Calculated properties

ZrO2:La (Pca2₁, 6.25% cation-site substitution, 1.56% of O sites vacant for charge balance), film orientation (001), -2% biaxial strain, Zr30La2O63 simulation cell, one quasi-random structure by r²SCAN+rVV10 → mean Born effective charge of La 4.34 e, mean Born effective charge of Zr 5.36 e, mean Born effective charge of O -2.69 e